With PBEsol, we obtain for a neutral Sr monovacancy in Sr6PdNi [P-31c, No. 163] (supercell of 32 atoms) (remark: doubtful) a net spin magnetic moment per cell of 0.315 Bohr magnetons and a largest local spin magnetic moment μ_spin of 0.006 Bohr magnetons.

Calculations on a freestanding sheet of Pt2SSe2Te [P21, No. 4] (number of layers: 4) with HSE06 (remark: doubtful) yield a conduction band minimum below the vacuum level of 5.21 eV.

Calculations on LuSc3In2F14 [Imm2, No. 44] with SevenNet-0 (machine-learned potential) yield an E_f of -3.51 eV/atom.

Calculations on the (10-11) surface of HfMn6Sn6 [P6/mmm] (4.1 Å film) with AM05 yield an electron work function of 4.27 eV.

With r2SCAN, we obtain for a neutral Zn-on-Mg antisite (site 2 of 3) in Mg3Cd3Zn2O8 [Amm2] (32-atom cell) a calculated largest E_g near the Fermi energy of 1.025 eV and a calculated E_LUMO − E_HOMO of 1.025 eV.

With PBEsol, we obtain for the (010) surface plane of Ba4AuAg2 [C2/m, No. 12] (film thickness 12.0 Å) an electron work function of 2.54 eV.

Calculations on a Cl-on-Se substitution in Ba2TiS3Se [Immm, No. 71] (site fraction 1/5) with PBEsol (remark: doubtful: it relaxed to a cell whose proportions differ from the given one's by over 8%) yield a net spin magnetic moment per cell of 0.088 Bohr magnetons and a largest local spin magnetic moment μ_spin of 0.016 Bohr magnetons.

With MS1, we obtain for a neutral Os monovacancy in NbOsSb [F-43m, No. 216] (supercell of 24 atoms) (remark: doubtful: the moment doesn't fit the electron count, so bands are partly filled on this k-mesh) a net spin magnetic moment per cell of 0.889 Bohr magnetons and a largest local spin magnetic moment μ_spin of 0.158 Bohr magnetons.

With N12, we obtain for Sr6As3P [Cm] (remark: doubtful: it includes the strain energy of another functional's geometry) a ΔH_mix relative to Sr3P2 (P-3m1) and Sr3As2 (P-3m1) of 3.147 meV atom⁻¹.

Calculations on Mg4Al3GaS10 [Cm, No. 8] with r²SCAN+D3(BJ) yield an E_f of -1.45 eV/atom.

Calculations on a sheet of Ga4Se3S [Pmc21] (2 layers) with HISS+SOC yield a calculated band gap of 2.87 eV.

Calculations on a Sb-on-Te substitution (site 4 of 5) in Pb5Cd2Se2Te5 [Cm, No. 8] (site fraction 1/15) with HSE06 yield a calculated largest E_g near the Fermi energy of 0.543 eV, a calculated E_LUMO − E_HOMO of 0.000 eV and a largest local spin magnetic moment μ_spin of 0.189 Bohr magnetons.

Calculations on a Lu-on-Ba substitution in BaLaSi2 [P21/m, No. 11] (site fraction 1/8) with r²SCAN+SOC yield a DOS within ~0.4 eV of E_F of 0.646 states/eV per atom.

Calculations on the (100) surface plane of Au5Cu [Cmmm, No. 65] (film thickness 9.8 Å) with PBEsol (remark: doubtful) yield a DOS within ~0.2 eV of E_F of 0.368 states/eV per atom.

Calculations on the (100) surface plane of VCoNi2Si5 [Imm2, No. 44] (film thickness 5.7 Å) with PBEsol yield an electron work function of 4.84 eV.

Calculations on a neutral Cl vacancy in Ba3InSe4Cl [I4/mcm] (36-atom cell, from the pure elements) with N12 (remark: doubtful: it includes the strain energy of another functional's geometry) yield an E_form of 3.86 eV.

With HISS, we obtain for the (11-20) surface plane of Sc2InS [R-3m, No. 166] (film thickness 3.5 Å) an electron work function of 3.46 eV.

Calculations on NiRhF6 [P312, No. 149] with LDA+U yield a calculated largest E_g near the Fermi energy of 1.610 eV and a calculated E_LUMO − E_HOMO of 0.000 eV.

With BLYP, we obtain for In3Cu2Co2Sb3 [P3m1, No. 156] a DOS within ~0.4 eV of E_F of 0.507 states/eV per atom.

Calculations on MgCd4ZnTe6 [P3m1, No. 156] with MACE-MPA-0 (machine-learned potential) yield an elastic stiffness constant C44 of 10.59 GPa and a ν (Hill average) of 0.339.

With r2SCAN, we obtain for a (100) slab of NiAl2 (t_film ≈ 13 Å, surface ∥ parent {111}_cubic, outermost Al → Ga) (remark: doubtful) a DOS within ~0.2 eV of E_F of 0.521 states/eV per atom.

With r²SCAN+SOC, we obtain for Ge substituting for Si (8-fold site) in Sc2Pt4AlSi3 [P-4m2] (1 in 12) a substitutional energy of 0.52 eV.

Calculations on NbMo6 [R-3m, No. 166] with PET-MAD-S 1.6 (machine-learned potential) yield an E_f of -0.04 eV/atom.

With MS1, we obtain for the (100) surface of Pd3Ni [I4/mmm] (7.6 Å film) a calculated band gap of 0.00 eV.

With OFR2, we obtain for a Si-on-Sb substitution in Mg2RhNiSb2 [C2/c, No. 15] (site fraction 1/8) a DOS within ~0.4 eV of E_F of 0.565 states/eV per atom.

With PBEsol, we obtain for Hf11ZrFe2Ni2 [Amm2, No. 38] a mean separation ⟨d⟩ between zirconium and its 4 closest neighbors of 3.073 Å.

Calculations on a Br-on-Te substitution (6-fold site) in GeAs2Te4 [R-3m, No. 166] (site fraction 1/16) with HSE06 (remark: doubtful: it includes the strain energy of another functional's geometry) yield a substitutional energy of 0.03 eV.

With PBEsol, we obtain for AlB2-type YB2 [P6/mmm, No. 191] a DOS within ~0.2 eV of E_F of 0.330 states/eV per atom and a mean Fermi velocity ⟨v_F⟩ of 6.003 10⁵ m/s.

Calculations on a neutral Ni monovacancy in Na2NiVF7 [Imma, No. 74] (relative to the pure elements, supercell of 44 atoms) with r²SCAN+rVV10 (remark: not the ground state; doubtful: it includes the strain energy of another functional's geometry) yield an E_form of 2.25 eV.

With HSE06, we obtain for a (0001) slab of Al (t ≈ 14 Å, outermost Al atoms replaced with Ag) a calculated band gap of 0.00 eV.

With r²SCAN+SOC, we obtain for the (100) surface plane of V3PtN [C2/m, No. 12] (film thickness 4.4 Å) an electron work function of 4.79 eV.

With HSE06, we obtain for the (100) surface of LuAgTe2 [P-421m] (6.9 Å film) a mean NN distance of 2.807 Å, a slab thickness between the outermost nuclei of 6.885 Å and a shortest interatomic distance of 2.726 Å.